Q: What does DFT (r2SCAN) give for an O atom (bonded to 2 Ga and 1 Zn; 3.58 Å from the defect) at an O vacancy holding two H (charge 0; as two H on metals; the missing O was bonded to 3 Ga and 1 Zn; nearest metals Ga at 1.7 Å, Ga at 2.0 Å, Ga at 2.4 Å, Zn at 2.7 Å and Ga at 3.5 Å) in amorphous In-Ga-Zn oxide (In:Ga:Zn = 1:4:1) (remark: such values missed their lab check; a learned potential made the glass)?
A: The quadrupole coupling C_Q of ¹⁷O is -4.45 MHz and the field-gradient asymmetry η is 0.84.

Q: What does LAK on r2SCAN geometries give for an O atom (bonded to 4 In; 3.90 Å from the defect) at an O vacancy with one H 3.3 Å away (charge -1; as H on metal; the missing O was bonded to 3 In; the metals nearest to the vacant site are In at 1.4 Å, In at 1.9 Å, In at 2.3 Å, In at 3.1 Å and In at 3.8 Å) in amorphous In2O3 (remark: such values missed their lab check; a learned potential made the glass; metals trap two of the electrons, and in HSE06 such forms are almost never as stable as charge +1)?
A: The quadrupole coupling C_Q of ¹⁷O is 2.39 MHz.

Task: estimate the HSE06 on r2SCAN geometries result for an O atom (neighbours Ga at 1.86 Å (which has 3 O), In at 2.06 Å (5 O), In at 2.11 Å (5 O); 2.39 Å from the defect) at an O vacancy (charge 0; the missing O was bonded to 2 In and 1 Ga; nearest metals Ga at 1.6 Å, In at 1.9 Å, In at 2.6 Å, Ga at 3.1 Å and In at 3.6 Å) in amorphous In-Ga oxide (In:Ga = 2:1) (remark: such values missed their lab check; a learned potential made the glass).
Answer: quadrupole coupling C_Q of ¹⁷O 6.54 MHz and field-gradient asymmetry η 0.44

Task: estimate the HSE06 on r2SCAN geometries result for an O atom (bonded to 1 Ga and 2 Zn; 2.69 Å from the defect) at an O vacancy holding one H (charge -1; as H on metal; the missing O was bonded to 1 In, 1 Ga and 2 Zn; nearest metals In at 1.6 Å, Ga at 1.6 Å, Zn at 2.5 Å, Ga at 2.9 Å and Zn at 2.9 Å) in amorphous phase of In-Ga-Zn-O with 1:1:2 cation stoichiometry (remark: such values missed their lab check; a learned potential made the glass; metals trap two of the electrons, and in HSE06 such forms are almost never as stable as charge +1).
Answer: quadrupole coupling C_Q of ¹⁷O -3.47 MHz